Computed values

formula; case; method; remark; Hirshfeld charge on the reacting Si atom at the transition state [e]; Hirshfeld charge on the reacting F atom at the transition state [e]; Hirshfeld charge on the reacting H atom at the transition state [e]
a-Si3N4 slab carrying 4.3 F and 4.3 NH per nm² of surface; etch step (*N)2(*NH)SiF + HF(g) → (*N)(*NH)SiF2 + *NH (HF breaking the Si-N back bond (to *N)), at the Si that starts bonded to F at 1.59, N at 1.69, N at 1.80 and N at 1.84 Å, whose 1.80 Å bond breaks, 1.16 nm² cell; r²SCAN+rVV10; "one patch of a glass that a learned potential made; one site of one small amorphous model; the surface is metastable, as it has a lower form"; 0.55; -0.21; 0.09